C<sub>12</sub>H<sub>14</sub>N<sub>4</sub>O<sub>4</sub> (No. 2) by r²SCAN+rVV10 → per-atom electron population of the occupied C(2p) states 2.8, centroid of the occupied C 2p PDOS (E<sub>VBM</sub> = 0) -4.86 eV, per-atom electron population of the occupied H(1s) states 0.7, centroid of the occupied H 1s PDOS (E<sub>VBM</sub> = 0) -5.15 eV, per-atom electron population of the occupied O(2p) states 4.4, centroid of the occupied O 2p PDOS (E<sub>VBM</sub> = 0) -3.84 eV
MgGa<sub>2</sub>Te<sub>4</sub> (No. 121) by r²SCAN+rVV10 → hole effective mass in the ab plane 0.46 mₑ, m<sub>h</sub>* along c 0.81 mₑ